Computed values

Task: estimate the BLYP result for neutral Mg_Al (site 2 of 3) in Al9 Mg5 [No. 166] (Mg-rich environment, 56 atoms per supercell) (remark: doubtful: it includes the strain energy of another functional's geometry).
Answer: formation energy 0.11 eV

Q: What does DFT (r2SCAN) give for neutral H_i in antiperovskite Rb3AuO (40-atom cell, chemical potentials of the pure elements)?
A: The formation energy is 0.96 eV.

Task: estimate the PET-MAD-S 1.6 (machine-learned potential) result for a neutral S vacancy (site 4 of 4) in Sn4S4Se3Te [Pm] (24-atom cell, from the pure elements) (remark: doubtful: it includes the strain energy of another functional's geometry).
Answer: formation energy 1.81 eV

Task: estimate the DFT (r2SCAN) result for neutral Vac_Ga (site 1 of 3) in Al1 Cu4 Ga3 O8 [No. 10] (32-atom cell, chemical potentials of the pure elements).
Answer: formation energy 7.10 eV

Q: What does SevenNet-0 (machine-learned potential) give for neutral P_i in Mo2 P3 [No. 187] (P-rich environment, 35 atoms per supercell)?
A: The formation energy is 0.63 eV.

Q: What does DFT (r2SCAN) give for a neutral Ag vacancy in SrYAgSe3 [C2/m] (36-atom cell, from the pure elements)?
A: The formation energy is 0.63 eV.

Q: What does rVV10 give for neutral Vac_Pd (site 4 of 5) in In3 Pd12 W1 [No. 123] (32-atom cell, chemical potentials of the pure elements) (remark: doubtful: it includes the strain energy of another functional's geometry)?
A: The formation energy is 1.40 eV.

Q: What does hybrid DFT (HSE06) give for a neutral Ge vacancy (next to 4 S, 1 Se and 1 Te) in Ge5S2Se2Te [Cm] (30-atom cell, from the pure elements) (remark: doubtful: it includes the strain energy of another functional's geometry)?
A: The formation energy is 0.08 eV.

Q: What does MACE-MPA-0 (machine-learned potential) give for a neutral Ge vacancy in Sn4GeSi3 [P1] (32-atom cell, from the pure elements)?
A: The formation energy is 0.58 eV.

Q: What does DFT (PBEsol) give for neutral Vac_Ir in Al2 Co5 Ir1 [No. 38] (32-atom cell, chemical potentials of the pure elements) (remark: doubtful: the cells may differ in a second way, such as a distortion that only some of them made, so their differences needn't come from the stated change)?
A: The formation energy is 1.81 eV.

Q: What does DFT (PBEsol) give for neutral Li_i in Fe1 La2 O6 Sc1 [No. 2] (30-atom cell, chemical potentials of the pure elements) (remark: not the ground state)?
A: The formation energy is 1.34 eV.

Q: What does BEEF-vdW give for neutral Vac_Co in Co1 Rh4 [No. 87] (Co-rich environment, 30 atoms per supercell) (remark: doubtful: it includes the strain energy of another functional's geometry)?
A: The formation energy is 1.18 eV.

Task: estimate the MACE-MPA-0+D3(BJ) (machine-learned potential) result for neutral Vac_Zn (site 3 of 4) in Cd1 Hg1 S6 Zn4 [No. 156] (36-atom cell, chemical potentials of the pure elements).
Answer: formation energy 3.61 eV

Q: What does DFT (r2SCAN) give for a neutral O interstitial in Ti4Co7Ge6 [Im-3m] (34-atom cell, from the pure elements)?
A: The formation energy is -0.65 eV.

Q: What does HSE06+D3(BJ) give for neutral Vac_H (site 1 of 2) in Br1 H2 I3 Y2 [No. 156] (32-atom cell, chemical potentials of the pure elements) (remark: doubtful: it includes the strain energy of another functional's geometry)?
A: The formation energy is 1.18 eV.

Q: What does DFT (r2SCAN) give for neutral Vac_Cu in Cu2 Ga1 In1 O4 [No. 164] (32-atom cell, chemical potentials of the pure elements)?
A: The formation energy is 1.34 eV.

Q: What does DFT (r2SCAN) give for a neutral Se interstitial in Sc2Se3 [C2/c] (30-atom cell, Se-rich)?
A: The formation energy is 1.43 eV.

Q: What does SevenNet-0 (machine-learned potential) give for neutral Vac_Zn (site 4 of 5) in Mg1 S1 Se7 Zn7 [No. 8] (32-atom cell, chemical potentials of the pure elements)?
A: The formation energy is 2.55 eV.

Task: estimate the SevenNet-0 (machine-learned potential) result for neutral Al_Pt in Al6 Cu1 Pt1 [No. 123] (32-atom cell, chemical potentials of the pure elements).
Answer: formation energy 2.87 eV

Q: What does DFT (r2SCAN) give for neutral Vac_Fe in Fe3 Ga1 Sn2 [No. 191] (36-atom cell, chemical potentials of the pure elements)?
A: The formation energy is 1.24 eV.

Q: What does DFT (r2SCAN) give for neutral Vac_Pt (site 3 of 3) in La4 Pt3 Zn1 [No. 25] (32-atom cell, chemical potentials of the pure elements)?
A: The formation energy is 2.90 eV.

Task: estimate the optB88-vdW result for neutral Pd_Si in Pd1 Pt1 Si1 [No. 129] (24-atom cell, chemical potentials of the pure elements) (remark: doubtful: it includes the strain energy of another functional's geometry).
Answer: formation energy 2.24 eV

Task: estimate the r2SCAN+D3(BJ) result for neutral Vac_As in As1 I1 Te1 [No. 11] (24-atom cell, chemical potentials of the pure elements).
Answer: formation energy 1.59 eV

Task: estimate the PET-OMAD-S (machine-learned potential) result for neutral Mo_Zr in Mo1 Se1 Te3 Zr1 [No. 156] (24-atom cell, chemical potentials of the pure elements) (remark: doubtful: it includes the strain energy of another functional's geometry).
Answer: formation energy 2.19 eV

Q: What does DFT (r2SCAN) give for neutral Vac_Ga in Ga1 La2 Pt1 [No. 11] (32-atom cell, chemical potentials of the pure elements)?
A: The formation energy is 1.28 eV.

Task: estimate the DFT (r2SCAN) result for neutral Va_Mo (site 2 of 2) in Mo2 S8 Sn1 V1 [No. 156] (36-atom cell, chemical potentials of the pure elements) (remark: doubtful: it includes the strain energy of another functional's geometry).
Answer: formation energy 5.94 eV

Task: estimate the r2SCAN+D3(BJ) result for neutral Vac_Se (site 2 of 2) in S3 Se2 Sn4 Te3 [No. 156] (36-atom cell, chemical potentials of the pure elements) (remark: doubtful: a reported test of magnetic order or of stability may not show what is said of it).
Answer: formation energy 0.93 eV

Q: What does DFT (r2SCAN) give for neutral O_i in K1 N2 Ta1 [No. 122] (32-atom cell, chemical potentials of the pure elements)?
A: The formation energy is -0.65 eV.

Q: What does DFT (r2SCAN) give for neutral Vac_O in In2 N1 O1 Y6 [No. 225] (40-atom cell, chemical potentials of the pure elements)?
A: The formation energy is 7.07 eV.

Q: What does r2SCAN+rVV10 give for neutral B_Al in Al1 B1 Ga1 N3 [No. 9] (36-atom cell, chemical potentials of the pure elements) (remark: doubtful: it includes the strain energy of another functional's geometry)?
A: The formation energy is 1.70 eV.

Q: What does hybrid DFT (HSE06) give for neutral Zr_Sn in Hf1 S8 Sn2 Zr1 [No. 12] (24-atom cell, chemical potentials of the pure elements) (remark: doubtful: it includes the strain energy of another functional's geometry)?
A: The formation energy is -4.11 eV.

Q: What does r2SCAN+D3(BJ) give for a neutral Ti vacancy in Mg2ZrTiN4 [P2/m] (48-atom cell, from the pure elements)?
A: The formation energy is 11.44 eV.